| formula | space group | case | method | remark | result |
|---|---|---|---|---|---|
| bare bixbyite-type In2O3(111) | - | reaction InCl3(CH3CN)2* + 3 H* (on O) → In vacancy holding 3 H + InCl3(CH3CN)2(g) at a top In atom (originally bonded to 5 O), 1.78 nm² cell | RPBE//r2SCAN+rVV10 | not checked against measurements; a state may be metastable | desorption energy (E_des) of the etch product 0.78 eV |
| sapphire (Al2O3) | - | pair made of substitutional C on the O site and substitutional N on the O site, charge +3, atom: C with 1 N at 1.29 Å, 1 O at 1.47 Å and 2 Al at 2.18 to 2.22 Å, part of the defect | HSE06 ΔSCF on r2SCAN geometries | such values missed their lab check | ΔE_B(C 1s) relative to C_Al (q = +1) -2.97 eV |
| reaction SiI* → I* + Si* on Mo/Si-terminated tetragonal MoSi2(110) | - | - | optB88-vdW//rev-vdW-DF2 | not checked against measurements | reaction energy with each species adsorbed separately -0.40 eV |
| amorphous InGaZnO4 with a low mass density of 5.53 g cm⁻³ | - | O atom (bonded to 3 In and 1 Ga; to 2 In and 2 Ga without the defect; 3.97 Å from the defect) at interstitial H (charge +1; as a hydroxyl; nearest metals In at 2.6 Å, In at 2.7 Å, Zn at 2.8 Å, Zn at 3.0 Å and In at 3.1 Å) | r2SCAN meta-GGA | such values missed their lab check; a learned potential made the glass | NQCC C_Q for ¹⁷O 2.70 MHz; quadrupolar asymmetry parameter η_Q 0.54 |
| an isolated pair of neutral Na and Y atoms | - | lowest electronic state found, classical scattering by the repulsive part of the potential, by centre-of-mass energy | scalar-relativistic LDA | not checked against measurements | momentum-transfer cross section at 100 eV 3.41 Å²; momentum-transfer cross section at 300 eV 1.88 Å²; momentum-transfer cross section at 1000 eV 0.937 Å²; momentum-transfer cross section at 3000 eV 0.427 Å² |
| GaN | - | substitutional Cr on the Ga site | r2SCAN with HSE06 band edges | less sure for a partly filled d or f shell; a charge may not be stable; the host's gap may be too narrow; this method missed its lab check | ε(2+/+) − E_v 0.30 eV; E_c − ε(2+/+) 2.92 eV |
| Cl substituting for W at the (112)[1-10] symmetric tilt grain boundary in C11b WSi2 | - | one solute atom per 0.82 nm² | DFT (PBEsol) | not checked against measurements | Δ(2γ_int) per solute atom in the Rice-Wang model, solute at its most stable site on either fracture surface (negative = embrittling) -4.24 eV |
| gas-phase dissociative ionization e⁻ + TiCp(NH2) → Ti(NH2) + Cp⁺ + 2 e⁻ | - | - | PBE0-D3(BJ)//ωB97X-D3(BJ) | not checked against measurements | thermochemical onset at 0 K 12.54 eV |
| [MoO2(H2O)4]²⁺ dissolved in water | - | distorted octahedral, singlet | B3LYP-D4/C-PCM with no outer waters | - | maximum harmonic vibrational wavenumber 3811 1/cm |
| acid dissociation [Sn(OH)4(H2O)2] ⇌ [Sn(OH)5(H2O)]⁻ + H⁺ in water | - | - | DLPNO-CCSD(T)/CBS//B3LYP-D4 plus ωB97M-V/SMD solvation with no outer waters and a literature proton hydration energy | the same calculation in ωB97M-V/SMD missed its lab check; the method's mean absolute error on like measurements is 4.4 log units | pKa (25 °C) 6.7 |
| diamond cubic Si | Fd-3m | C on Si's site next to interstitial N, in its lowest form at each charge | r2SCAN meta-GGA | - | ΔV_rel (q = -1, E_F = E_V) -14.9 Å^3; relaxation volume at charge -1, Fermi level at the bottom of the conduction band -12.1 Å^3; minimum dE_f/dε over defect orientations for biaxial tensile strain in the (001) plane, q = -1, E_F at the VBM 102 meV/%; largest (most positive) strain derivative of the formation energy among defect orientations, (001) biaxial tension, charge state -1, Fermi level at the valence band maximum 120 meV/%; strain derivative of the defect formation energy for uniaxial stress along [110] (tensile strain positive), charge state -1, E_F at the VBM, minimum over defect orientations -16 meV/%; max. dE_f/dε over orientations (uniaxial stress ∥ [110], tensile ε > 0, q = -1, E_F = E_VBM) 119 meV/% |
| substitutional Mg atom in the top layer of Rh(111) | - | - | RPBE on rescaled rev-vdW-DF2 geometries | the same calculation in rev-vdW-DF2 missed its lab check on pure metals | substitution energy of Mg for Rh relative to bulk Mg and bulk Rh -1.24 eV; E_seg (vs. equivalent site 4.3 Å deep, negative when this site is preferred) -0.65 eV |
| an intermediate of the gas-phase ligand exchange TiCl4 + BH3 → TiHCl3 + BH2Cl | - | singlet, with both the old and the new bonds | ωB97X-D3(BJ) | - | interatomic distance R(Ti-Cl) for the bond cleaved during the reaction 2.49 angstrom; Mayer bond order of the Ti–Cl bond broken in the reaction 0.48; interatomic distance R(B-H) for the bond cleaved during the reaction 1.25 angstrom; Mayer bond order of the B–H bond broken in the reaction 0.70; d(Ti–H) for the bond formed by the reaction 1.98 angstrom; titanium-hydrogen bond order from Mayer analysis for the bond that the reaction forms 0.26 |
| clean (110) surface of tungsten | - | reaction [S]* + Mo(NtBu)2(NMe2)2 → NMe2* + [S]Mo(NtBu)2(NMe2)* (Mo(NtBu)2(NMe2)2 = bis(tert-butylimido)bis(dimethylamido)molybdenum) at a full inhibitor layer of butanethiol (bound by BuSH → C4H9* + S* + ½ H2; 2.7 per nm²), 1.48 nm² cell | rev-vdW-DF2//r2SCAN+rVV10 | not checked against measurements; the separated products may be too high | overall energy change of reaction from isolated reactants to isolated products 3.56 eV |
| 4H-SiC | - | substitutional Au on the C site, 4H polytype, hexagonal (h) C site, charge +3, no free-carrier scattering, 1e20 defects/cm³, averaged over directions | PBEsol (partly with r2SCAN force constants) + T-matrix and Boltzmann transport | the same calculation in r2SCAN missed its lab check on dopants that give free carriers; the defect's scattering is probably a little low; from a small supercell, whose images affect the defect strongly | κ_ph at T = 200 K 151 W/(m·K); κ_ph at T = 400 K 104 W/(m·K); κ_ph at T = 600 K 79.6 W/(m·K) |
| gaseous GaHI2⁺ | - | doublet, cation of: hydridodiiodogallium | ωB97X-D3(BJ) | - | vibrational wavenumber in the harmonic approximation (mode 1 out of 6, lowest first) 105 1/cm; vibrational wavenumber in the harmonic approximation (mode 2 out of 6, lowest first) 204 1/cm; vibrational wavenumber in the harmonic approximation (mode 3 out of 6, lowest first) 278 1/cm; vibrational wavenumber in the harmonic approximation (mode 4 out of 6, lowest first) 431 1/cm; vibrational wavenumber in the harmonic approximation (mode 5 out of 6, lowest first) 475 1/cm; vibrational wavenumber in the harmonic approximation (mode 6 out of 6, lowest first) 2158 1/cm |
| CH2C(O)O* + O* → CHC(O)O* + OH* on Mo(321) | - | - | harmonic transition-state theory on rev-vdW-DF2 | this method missed its lab check on barriers | base-10 logarithm of the per-site forward rate constant in s⁻¹ at 200 °C and unit coverages 0.7; base-10 logarithm of the per-site forward rate constant in s⁻¹ at 300 °C and unit coverages 2.9; base-10 logarithm of the per-site forward rate constant in s⁻¹ at 400 °C and unit coverages 4.4; 300 °C reverse rate constant per site at unit coverages, log10(k/s⁻¹) 5.5 |
| SiO2(101) (α-cristobalite, single SiOH: 4.9 nm⁻²) | - | C atom (in a molecule with no bond to the surface; bonded to 3 H and Si; one of 3 alike) of intact adsorbed SiMe3(NMe2), coverage 0.61 per nm² | r2SCAN+rVV10 | - | C–H bond length 1.09 angstrom; C–Si bond length 1.86 angstrom; z coordinate relative to the highest non-hydrogen atom of the slab without adsorbate 1.9 angstrom |
| Cu interstitial in a-TiSi2O6 | - | charge +1, Fermi level at mid-gap, mean over cells' lowest sites | HSE06 on r2SCAN geometries | not checked against measurements; a learned potential made the glass | solution energy relative to a free copper atom -3.19 eV |
| SiH3Cl(ads) on clean Ru(0001) | - | coverage 0.99 per nm², reacted: split into SiCl (on Ru) and 3 × H (on Ru), 3 Si-H bonds opened | r2SCAN+rVV10 | this method missed its lab check | ΔE_ads, reactive, from the gas phase (exothermic < 0) -3.97 eV |
| SiO2 on Si0.75Ge0.25(001) biaxially strained to the Si lattice constant | - | Si atom (bonded to 1 F at 1.58 Å and 3 O at 1.58 to 1.62 Å; bonded to the added F; 4.4 Å into the amorphous SiO2 from the interface) at an O vacancy with added F (charge 0; spin moment 1 μB; 3.8 Å into the amorphous SiO2 from the interface) in a stack | r2SCAN ΔSCF on HSE06 geometries | atoms' shifts narrowly missed their lab check; one small model of the interface; the alloy is an ordered stand-in; the mean of any spin-split line; the frozen core made Si's shifts 12% too large in test molecules | change in the same atom's Si 2p binding energy on introducing the defect 0.56 eV |
| amorphous oxide of In and Zn in the atomic ratio 5:1 | - | Zn atom (bonded to 5 O; 2.89 Å from the defect) at interstitial H (charge +1; as a hydroxyl; nearest metals In at 2.4 Å, Zn at 2.5 Å, In at 2.6 Å, Zn at 2.9 Å and In at 3.2 Å) | LAK on r2SCAN geometries | such values missed their lab check; a learned potential made the glass | ⁶⁷Zn NQCC (C_Q) 16.8 MHz |
| pair of neutral Br and Ba atoms in vacuum | - | lowest electronic state found, classical scattering by the repulsive part of the potential, Ba striking Br at rest, by laboratory energy | scalar-relativistic r2SCAN | not checked against measurements | nuclear stopping cross-section S_n(E) at E = 272 eV 721 eV Å²; nuclear stopping cross-section S_n(E) at E = 816 eV 1310 eV Å²; nuclear stopping cross-section S_n(E) at E = 2719 eV 2320 eV Å²; nuclear stopping cross-section S_n(E) at E = 8156 eV 3650 eV Å² |
| pair of neutral H and Rb atoms in vacuum | - | lowest electronic state found, classical scattering by the repulsive part of the potential, by centre-of-mass energy | scalar-relativistic ωB97M-V | not checked against measurements | momentum-transfer cross section at 100 eV 1.08 Å²; momentum-transfer cross section at 300 eV 0.457 Å²; momentum-transfer cross section at 1000 eV 0.151 Å²; momentum-transfer cross section at 3000 eV 0.0479 Å² |